Calculated properties

With GGA-PBEsol, we obtain for rhombohedral ZnPbF6 (space group R-3, rhombohedral) (+2% [1-100] uniaxial strain) an energy relative to the unstrained cell of 0.445 meV/atom and a uniaxial stress, positive in tension of 0.494 GPa. With PET-OMat-S (machine-learned potential), we obtain for ferroelectric lithium metaniobate (space group R3c, rhombohedral) (-0.5% (11-20) biaxial strain) an energy relative to the unstrained cell of 0.424 meV/atom and a mean in-plane stress, positive in tension of -1.181 GPa. With r²SCAN, we obtain for tetragonal Ba2Ag2SeTeF2 (space group P4mm, tetragonal) (+3% (100) biaxial strain) an energy relative to the unstrained cell of 11.42 meV/atom and a mean in-plane stress, positive in tension of 2.467 GPa. Calculations on zinc telluride (ZnTe) (strained +4.5% in shear between [001] and [110]) with PET-MAD-S 1.6+D3(BJ) (machine-learned potential) yield an energy relative to the unstrained cell of 5.829 meV/atom and a shear stress of 1.490 GPa. With HSE, we obtain for Ge2Sn5Si (space group Cmm2) (-1.5% biaxial strain in the (001) plane) an energy relative to the unstrained cell of 4.242 meV/atom and a mean in-plane stress, positive in tension of -1.522 GPa. With r²SCAN, we obtain for tetragonal ordered Na0.5Li0.5InTe2 (space group I-4, tetragonal) (strained +1.5% in shear between [001] and [100]) an energy relative to the unstrained cell of 0.327 meV/atom and a shear stress of 0.193 GPa. With GGA-PBEsol, we obtain for monoclinic CaZrHf2O7 (space group C2, monoclinic) (-1% (001) biaxial strain) an energy relative to the unstrained cell of 1.811 meV/atom and a mean in-plane stress, positive in tension of -1.919 GPa. With MACE-MPA-0+D3(BJ) (machine-learned potential), we obtain for thortveitite-type scandium digermanate (-0.75% (100) biaxial strain) an energy relative to the unstrained cell of 0.874 meV/atom and a mean in-plane stress, positive in tension of -1.482 GPa. With GGA-PBEsol, we obtain for ScGa2Al2N5 (space group R3m) (+1% biaxial strain in the (0001) plane, other dimensions held) an energy relative to the unstrained cell of 3.128 meV/atom and a mean in-plane stress, positive in tension of 4.243 GPa. Calculations on Pb4Cd2S3Se3 (space group C2/m) (+2.25% uniaxial strain along [010]) with PET-OMat-S (machine-learned potential) yield an energy relative to the unstrained cell of 2.424 meV/atom and a uniaxial stress, positive in tension of 1.304 GPa. With PET-MAD-S 1.6 (machine-learned potential), we obtain for trigonal ordered Cd0.5Zn0.5S0.5Se0.5 (space group P3m1, trigonal) (-2.4% (0001) biaxial strain) an energy relative to the unstrained cell of 9.260 meV/atom and a mean in-plane stress, positive in tension of -2.626 GPa. With TM, we obtain for tetragonal MgAl2Se4 (space group I-42m, tetragonal) (+1.5% (001) biaxial strain) an energy relative to the unstrained cell of 2.757 meV/atom and a mean in-plane stress, positive in tension of 1.185 GPa.